Computed values

r²SCAN+rVV10 run on SiSe in C2/m finished: volume = 26.2 Å³ per atom
r2SCAN run on CsTa₂O₆H in Cc finished: density = 6.62 g/cm³, energy above competing phases = -10 meV/atom, cohesive energy = 6.32 eV/atom
r2SCAN run on MoNb₂O₇ in I4̄m2 (remark: the magnetic order is undecided) finished: net magnetic moment = 0.19 μB per atom
HSE06 run on CuBiLi₂I₆ in R3 finished: theoretical band gap = 3.14 eV
rev-vdW-DF2 run on Tl2IBr in Pmma finished: volume = 36.5 Å³ per atom
r2SCAN run on BeMoTiGe in P2₁/m finished: volume = 13.6 Å³ per atom
r²SCAN+rVV10 run on TlLi₃Cl₆ in P3̄1c finished: volume = 21.1 Å³ per atom
r2SCAN run on Ga₂ZnP₄ in P2₁/c finished: formation energy = -0.41 eV per atom
PBEsol, Reuss's bound at 300 K run on BaC₆ in R3̄m finished: Reuss bulk modulus at 300 K by PBEsol = 104 GPa
r²SCAN, averaged at 300 K run on Tl3TaS4 in I-43m finished: mean hole mass = 1.19 mₑ
anisotropic Eliashberg theory in r²SCAN run on BiThSb in P4/nmm finished: superconducting temperature by anisotropic Eliashberg theory in r2SCAN = 0.0 K
r2SCAN run on ZnPt₄MgLi₂ in P4/mmm finished: resistivity at 300 K = 4.0 μΩ cm